Simulation summary

[DD-r2SCAN] ferroelectric orthorhombic HfO₂, Si_Hf–Oᵢ, most stable geometry for each charge state (remark: the supercell may bias an open shell's anisotropy; not checked against measurements): strain derivative of the defect formation energy, dE_f/dε, for biaxial tension in the (001) plane, q = +1, EF at the VBM = -202 meV/%, strain coefficient of the formation energy for uniaxial stress along [100], tension positive, charge state q = +1, EF = VBM = -107 meV/%